Computed values

Crystal & Symmetry & Case & Functional & CBM effective mass [mₑ] \\
\hline
MgK2SnS4 & P-42m & on the lattice of MgAg2SnS4 & r2SCAN & 0.35 \\